Simulation summary

We ran r2SCAN+rVV10 on an N atom (bonded to H, N and C) of intact adsorbed benzotriazole on bare m-ZrO₂(-111) surface (θ = 0.75 nm⁻²) and found that its N–H bond length is 1.01 angstrom, its N-N bond distance is 1.32 angstrom, its N–C bond length is 1.36 angstrom and its height relative to the topmost heavy atom of the surface before adsorption is 1.9 angstrom.

When an N atom (bonded to H and 2 C, and to Ti of the surface) of intact adsorbed HNMe2 on clean (101) face of TiO₂ in the anatase structure (θ = 0.86 nm⁻²) is calculated with r2SCAN+rVV10, the N–H bond length is 1.02 angstrom, the N–C bond length is 1.47 angstrom, the nitrogen–titanium bond distance to the surface is 2.29 angstrom and the height relative to the topmost heavy atom of the surface before adsorption is 1.4 angstrom.

We ran r2SCAN+rVV10 on an N atom (in Cl5H5HfN3Si2; bonded to H, Si and Hf) of the adsorbed product of the step Hf-N-H* + Si2Cl6 → Hf-N-Si(SiCl3)Cl2* + HCl (earlier: HfCl4 binds at N-H and loses Cl as HCl, then NH3 replaces the grafted group's Cl with NH2, releasing HCl (three times); SiCl3 = trichlorosilyl) on β-Si₃N₄(0001) (6.0 NH₂/nm², 6.0 NH/nm²) (θ = 0.67 nm⁻²) (remark: the product may have lower forms) and found that its N–H bond length is 1.01 angstrom, its N–Si bond length is 1.70 angstrom, its N–Hf bond length is 2.10 angstrom and its height relative to the topmost heavy atom of the surface before adsorption is 1.9 angstrom.

When a surface N atom (bonded to 2 H and Al, and to Ga of the adsorbate; donating 2 H bonds to N; 0.1 Å above the adsorbate-free surface's top heavy atom) beside intact adsorbed GaMe3 on (10-10) surface of AlN with one NH₂ group bound to each outermost aluminum atom and one hydrogen atom to each outermost nitrogen atom (θ = 1.08 nm⁻²) is calculated with r2SCAN+rVV10, the N–H bond length is 1.02 angstrom, the N–Al bond length is 1.89 angstrom, the substrate–adsorbate bond distance d(N–Ga) is 2.14 angstrom and the d_min(H···N) as H-bond donor is 2.33 angstrom.

We ran r2SCAN+rVV10 on an N atom (in H3N2; bonded to H and N, and to Zn of the surface) of the adsorbed product of the step N2H4 → NHNH2* + H* (N2H4 dissociates at a bond to H) on clean wurtzite ZnO(10-10) (θ = 0.75 nm⁻²) (remark: the product may have lower forms) and found that its N–H bond length is 1.02 angstrom, its N-N bond distance is 1.47 angstrom, its nitrogen–zinc bond distance to the surface is 1.92 angstrom and its height relative to the topmost heavy atom of the surface before adsorption is 1.8 angstrom.